According to HSE06+D3(BJ), ScSiSe3 in R-3 has an E_form of -1.2 eV atom⁻¹.
According to PBEsol, V2HfO in Cmmm, #65 has an E_form of -1.1 eV atom⁻¹.
At the HSE06 level, TiHf3N4 in Pmm2, #25 (remark: doubtful: it includes the strain energy of another functional's geometry) shows an E_form of -1.7 eV atom⁻¹.
At the PET-MAD-S 1.6 (machine-learned potential) level, In2BP3 in I-4m2 shows an E_form of -0.1 eV atom⁻¹.